DFT results

When a C vacancy with added 4 H near the interface of SiO2 on the polar faces of 4H-SiC (3.8 Å into the 4H-SiC from interface 1, the Si face, (0001), of 4H-SiC against SiO2) is calculated with r²SCAN (remark: one site in one model; one charge is only metastable; the same calculation in HSE06 missed its lab check), the (+1/0) charge transition level above the VBM of 4H-SiC is -0.69 eV.
When a near-interface Si_C defect in Al2O3/4H-SiC(0001) (4H-SiC (000-1) (C face) against Al2O3, interface 2, 0.5 Å deep on the 4H-SiC side, O_1Si_3 site) is calculated with r²SCAN (remark: one site in one model; one charge is only metastable; not converged with the cell's size; the same calculation in HSE06 missed its lab check), the (+2/+1) charge transition level above the VBM of 4H-SiC is -0.08 eV.